First-principles data

r2SCAN meta-GGA predicts that CuO₈P₂Ti (101̄) (space group P2₁/m, No. 11) (top layer 2 O, then O, from the bulk band edges) has an electron affinity of 6.05 eV.

HSE06 hybrid DFT gives Br₄Cs₂I₂Pd (100) (space group I4/mmm, No. 139) (top layer 2 Br, then Cs₂PdI₂, from the bulk band edges) an electron affinity of 5.76 eV.

r2SCAN+rVV10 predicts that La₂SSe₂ (010) (space group Cmc2₁, No. 36) (top layer Se, then La, from the bulk band edges) has an electron affinity of 4.68 eV.

r2SCAN+U gives quadruple perovskite Cr₄LaMn₃O₁₂ (110) (top layer 2 O, then O, from the bulk band edges) an electron affinity of 3.97 eV.

r2SCAN+U gives MnO₆Se₂Sr (010) (space group P2₁/c, No. 14) (top layer O, then half a plane of Se, O and SrO, from the bulk band edges) an electron affinity of 2.77 eV.

r2SCAN meta-GGA predicts that CdGe₂P₄Zn (001) (space group I4̄, No. 82) (top layer half a plane of P, then ZnGe, from the bulk band edges) has an electron affinity of 4.26 eV.

r2SCAN meta-GGA gives the (101̄1) face of gurimite (barium orthovanadate) (top layer half a plane of Ba, then Ba and O, from the bulk band edges) an electron affinity of 0.68 eV.

HSE06 hybrid DFT predicts that B1 lead(II) telluride (111) (top layer half a plane of Te, then Pb, from the bulk band edges) has an electron affinity of 4.15 eV. Experiment gives PbTe (cubic, Fm-3m) an electron affinity of 4.6 eV (298 K).

HSE06 hybrid DFT gives BaMg₂Se₃ (001) (space group Immm, No. 71) (top layer Mg, then Se, from the bulk band edges) an electron affinity of 2.90 eV.

r2SCAN meta-GGA predicts that InO₈P₂Sc (110) (space group I4̄m2, No. 119) (top layer 2 O, then ScP, from the bulk band edges) has an electron affinity of 3.81 eV.

HSE06 hybrid DFT gives As₄BeCdSn₂ (121) (space group I4̄, No. 82) (top layer half a plane of As, then Sn, from the bulk band edges) an electron affinity of 4.04 eV.

r2SCAN+rVV10 gives molybdic oxide-II (001) (top layer O, then Mo, from the bulk band edges) an electron affinity of 6.56 eV. When MoO3 (Pnma) is measured, the electron affinity is 6.4 eV.

r2SCAN+U predicts that the (001) surface of La3WO7 (space group P21/m) (ending in half a plane of O over O and O, from the bulk band edges) has an electron affinity of 2.27 eV.

r2SCAN meta-GGA gives tetragonal spinel copper(II) chromite (101) (top layer Cu, then 2 O, from the bulk band edges) an electron affinity of 5.77 eV.

HSE06 hybrid DFT predicts that the (101) surface of CdGeN2 (space group I-42d) (ending in half a plane of N over Cd, from the bulk band edges) has an electron affinity of 3.56 eV.

HSE06 hybrid DFT gives the (0001) face of silver bismuth disulfide (AgBiS₂) (space group R3̄m, No. 166) (top layer half a plane of Ag, then S, from the bulk band edges) an electron affinity of 3.69 eV.

r2SCAN meta-GGA gives Rb₂Cu(H₂P₂O₇)₂·2H₂O (001) (space group P1̄, No. 2) (top layer O, then H, from the bulk band edges) an electron affinity of 4.68 eV.

HSE06 hybrid DFT gives C₁₂H₂₄MgO₂ (001) (space group P1̄, No. 2) (top layer H, then H, H₂C, 3 H, C, H, H₂C, H, C, H₂C, C, O, MgO, HC, H₂C₂ and 2 H, from the bulk band edges) an electron affinity of -0.17 eV.

r2SCAN meta-GGA gives the (110) face of magnesium cobalt sulfide (MgCo₂S₄) (space group Fd3̄m, No. 227) (top layer S, then Co, from the bulk band edges) an electron affinity of 5.33 eV.

r2SCAN+rVV10 gives As₂Eu₃S₈ (101̄1) (space group R3̄c, No. 167) (top layer S, then As, from the bulk band edges) an electron affinity of 4.45 eV.

r2SCAN+U gives La₂MgO₆V (0001) (space group R3̄, No. 148) (top layer half a plane of Mg, then LaO₃, from the bulk band edges) an electron affinity of 1.79 eV.

HSE06 hybrid DFT gives CuHfS₃Tl (010) (space group Cmcm, No. 63) (top layer Tl, then 2 S, from the bulk band edges) an electron affinity of 2.90 eV.

HSE06 hybrid DFT gives AgGaO₄Pt (101) (space group Imma, No. 74) (top layer Ag, then 3 O, from the bulk band edges) an electron affinity of 4.81 eV.

HSE06 hybrid DFT predicts that the (001) surface of BiAsS3 (space group Pnma) (ending in S over Bi, from the bulk band edges) has an electron affinity of 4.41 eV.